Crystal & Symmetry & Functional & Result \\
\hline
Sc2V3Ge4 & P21/c & r2SCAN meta-GGA & average QTAIM atomic volume of Sc 11.1 Å3; average QTAIM atomic volume of V 11.8 Å3; average QTAIM atomic volume of Ge 21.6 Å3 \\
CmH2Br & R-3m & r2SCAN+rVV10 & average QTAIM atomic volume of Cm 18.2 Å3; average QTAIM atomic volume of H 7.5 Å3; average QTAIM atomic volume of Br 32.9 Å3 \\
NiCu₆GeS₈ & F-43m & r2SCAN meta-GGA & average QTAIM atomic volume of Cu 12.9 Å3; average QTAIM atomic volume of Ni 12.0 Å3; average QTAIM atomic volume of Ge 13.0 Å3; average QTAIM atomic volume of S 22.1 Å3 \\
K5InMo4O16 & C2/c & r2SCAN meta-GGA & average QTAIM atomic volume of K 19.4 Å3; average QTAIM atomic volume of In 11.8 Å3; average QTAIM atomic volume of Mo 10.8 Å3; average QTAIM atomic volume of O 17.0 Å3 \\
Cu₅Ni₆Ge & Immm & r2SCAN meta-GGA & average QTAIM atomic volume of Ni 11.0 Å3; average QTAIM atomic volume of Cu 10.8 Å3; average QTAIM atomic volume of Ge 12.4 Å3 \\
Ga₄Co₅W & P4/mmm & r2SCAN meta-GGA & average QTAIM atomic volume of W 14.9 Å3; average QTAIM atomic volume of Co 11.9 Å3; average QTAIM atomic volume of Ga 11.5 Å3 \\
La2MnPd9 & P4/mmm & r2SCAN meta-GGA & average QTAIM atomic volume of La 17.9 Å3; average QTAIM atomic volume of Mn 11.4 Å3; average QTAIM atomic volume of Pd 17.9 Å3 \\
Ag₆ZrSc & C2/m & r2SCAN meta-GGA & average QTAIM atomic volume of Sc 11.4 Å3; average QTAIM atomic volume of Zr 14.8 Å3; average QTAIM atomic volume of Ag 20.0 Å3 \\
Sn₂ZrCu₂S₅ & C2/m & r2SCAN meta-GGA & average QTAIM atomic volume of Cu 12.6 Å3; average QTAIM atomic volume of Zr 12.7 Å3; average QTAIM atomic volume of Sn 22.6 Å3; average QTAIM atomic volume of S 24.6 Å3 \\
HfGaF₅ & C2/c & r2SCAN meta-GGA & average QTAIM atomic volume of Ga 25.5 Å3; average QTAIM atomic volume of Hf 9.9 Å3; average QTAIM atomic volume of F 17.0 Å3 \\
Ca₂SrS₃ & Immm & r2SCAN meta-GGA & average QTAIM atomic volume of Sr 18.1 Å3; average QTAIM atomic volume of Ca 13.7 Å3; average QTAIM atomic volume of S 34.1 Å3 \\
LiZn2InS4 & I-42m & r2SCAN meta-GGA & average QTAIM atomic volume of Li 3.5 Å3; average QTAIM atomic volume of Zn 13.4 Å3; average QTAIM atomic volume of In 18.7 Å3; average QTAIM atomic volume of S 29.7 Å3 \\
HfMn5Al7 & Imm2 & r2SCAN meta-GGA & average QTAIM atomic volume of Hf 15.9 Å3; average QTAIM atomic volume of Mn 17.1 Å3; average QTAIM atomic volume of Al 12.7 Å3 \\
W₂AgEuO₈ & C2/m & r2SCAN meta-GGA & average QTAIM atomic volume of Ag 19.3 Å3; average QTAIM atomic volume of Eu 14.4 Å3; average QTAIM atomic volume of W 9.1 Å3; average QTAIM atomic volume of O 13.1 Å3 \\
Mn5Ga3 & Cmmm & r2SCAN meta-GGA & average QTAIM atomic volume of Mn 13.0 Å3; average QTAIM atomic volume of Ga 16.0 Å3 \\
La3Rh2Ga3 & P-62m & r2SCAN meta-GGA & average QTAIM atomic volume of La 23.8 Å3; average QTAIM atomic volume of Rh 24.3 Å3; average QTAIM atomic volume of Ga 26.2 Å3 \\
La2AgAl3 & Cm & r2SCAN meta-GGA & average QTAIM atomic volume of La 24.4 Å3; average QTAIM atomic volume of Ag 27.5 Å3; average QTAIM atomic volume of Al 22.6 Å3 \\
In₂ScLiBr₆ & P2₁/c & r2SCAN+rVV10 & average QTAIM atomic volume of Li 3.9 Å3; average QTAIM atomic volume of Sc 10.3 Å3; average QTAIM atomic volume of In 29.8 Å3; average QTAIM atomic volume of Br 35.4 Å3 \\
Ir₄CoSc₅ & P4/mmm & r2SCAN meta-GGA & average QTAIM atomic volume of Sc 9.7 Å3; average QTAIM atomic volume of Co 19.8 Å3; average QTAIM atomic volume of Ir 23.9 Å3 \\
AuCa₂Sb & P4/mmm & r2SCAN+rVV10 & average QTAIM atomic volume of Ca 14.2 Å3; average QTAIM atomic volume of Au 34.7 Å3; average QTAIM atomic volume of Sb 39.5 Å3 \\
Sn₂AgTe₄ & R-3m & r2SCAN+rVV10 & average QTAIM atomic volume of Ag 19.9 Å3; average QTAIM atomic volume of Sn 22.2 Å3; average QTAIM atomic volume of Te 35.5 Å3 \\
KCrTeO6 & P312 & r2SCAN meta-GGA & average QTAIM atomic volume of K 20.8 Å3; average QTAIM atomic volume of Cr 6.4 Å3; average QTAIM atomic volume of Te 8.9 Å3; average QTAIM atomic volume of O 15.7 Å3 \\
MgGdCsSe₃ & Cmcm & r2SCAN+rVV10 & average QTAIM atomic volume of Cs 38.8 Å3; average QTAIM atomic volume of Gd 17.6 Å3; average QTAIM atomic volume of Mg 6.4 Å3; average QTAIM atomic volume of Se 41.8 Å3 \\
Ir₂Hf₂Y & I4/mmm & r2SCAN meta-GGA & average QTAIM atomic volume of Y 17.0 Å3; average QTAIM atomic volume of Hf 15.1 Å3; average QTAIM atomic volume of Ir 30.6 Å3 \\
SnAl₂Ga₄ & P-1 & r2SCAN meta-GGA & average QTAIM atomic volume of Ga 19.8 Å3; average QTAIM atomic volume of Al 14.2 Å3; average QTAIM atomic volume of Sn 24.6 Å3 \\
CoPr₃Ge₂ & Pnma & r2SCAN meta-GGA & average QTAIM atomic volume of Pr 23.9 Å3; average QTAIM atomic volume of Co 18.8 Å3; average QTAIM atomic volume of Ge 30.8 Å3 \\
Ga₂IrLa & P2₁/m & r2SCAN meta-GGA & average QTAIM atomic volume of La 21.9 Å3; average QTAIM atomic volume of Ir 24.1 Å3; average QTAIM atomic volume of Ga 17.6 Å3 \\
CsBiO3 & R-3 & r2SCAN meta-GGA & average QTAIM atomic volume of Cs 33.6 Å3; average QTAIM atomic volume of Bi 13.8 Å3; average QTAIM atomic volume of O 16.9 Å3 \\
VYbLi₂F₈ & I-4 & r2SCAN+U & average QTAIM atomic volume of Li 3.0 Å3; average QTAIM atomic volume of Yb 11.3 Å3; average QTAIM atomic volume of V 7.8 Å3; average QTAIM atomic volume of F 12.7 Å3 \\
Zn₂RaSi₂O₇ & Cmcm & r2SCAN meta-GGA & average QTAIM atomic volume of Ra 30.1 Å3; average QTAIM atomic volume of Zn 10.5 Å3; average QTAIM atomic volume of Si 2.9 Å3; average QTAIM atomic volume of O 16.4 Å3 \\
Ga₂ZnMgLa & I-4m2 & r2SCAN meta-GGA & average QTAIM atomic volume of La 24.1 Å3; average QTAIM atomic volume of Mg 6.8 Å3; average QTAIM atomic volume of Zn 20.8 Å3; average QTAIM atomic volume of Ga 26.7 Å3 \\
AlCr₂V₆ & C2/m & r2SCAN meta-GGA & average QTAIM atomic volume of V 12.7 Å3; average QTAIM atomic volume of Cr 14.8 Å3; average QTAIM atomic volume of Al 14.1 Å3 \\